bare Mo(110) surface, Si atom (bonded to 4 Mo of the surface) of reacted SiH2I2 (split into Si (on Mo), 2 × H (on Mo) and 2 × I (on Mo)), 0.89 nm⁻² coverage
functional: r²SCAN+rVV10
remark: other products may be lower
shortest adsorbate–surface Si–Mo distance: 2.43 Å
distance from Si to the farthest surface Mo atom bonded to it: 2.81 Å
Δz above the uppermost heavy atom of the adsorbate-free surface: 1.9 Å